{"formula": "fluorine interstitial in melt-quenched amorphous InGaZnO4 (270 K/ps)", "case": "Fermi energy at EC, chemical potential set by ½F2", "xc": "DD-PBE0", "remark": "a learned potential made the glass; not checked against measurements", "standard deviation of the formation energy over sites, charge state -1 [eV]": 0.27}
{"formula": "gas-phase reaction Sn(OtBu)4 + NH3 → Sn(NH2)(OtBu)3 + tBuOH", "xc": "transition-state theory on ωB97M-V//PBE0-D3(BJ)", "remark": "not checked against measurements; the saddle lies below the separated products; the barrier from the reactants' complex may be much higher", "log10 of the pseudo-first-order rate constant in s⁻¹ at 100 Pa of co-reactant and 200 °C": -1.9, "log10 of the pseudo-first-order rate constant in s⁻¹ at 100 Pa of co-reactant and 300 °C": -1.2, "log10 of the pseudo-first-order rate constant in s⁻¹ at 100 Pa of co-reactant and 400 °C": -0.6}
{"formula": "the (22-41)[1-100] symmetric tilt grain boundary in hcp Ru", "xc": "r²SCAN + Landauer transport", "remark": "this method missed its lab check", "resistance–area product (RA) [fΩ m²]": 0.448, "average reflection probability R [%]": 40.4, "specific Landauer conductance (per unit area) [×10¹⁵ S/m²]": 0.9009}
{"formula": "the aqueous cleavage of the Si-F bond of Si(SiH3)3-F (a cluster model of silicon after a halogen's etch) by acid hydrolysis with H3O⁺", "case": "3 further explicit waters, etchant at 1 mol/L, direct path with no adduct", "xc": "LC-ωPBE-D3(BJ)/SMD//B3LYP-D4", "remark": "this method missed its lab check; no saddle was found, so a constrained structure stands in for it; a structure keeps a stray imaginary mode; probably too high, as the hydronium must stay beside the bond", "ΔG(TS) vs. isolated reactants at 25 °C (Si–O formation, Si–F scission, 2 H transfers) [kJ/mol]": 87.8}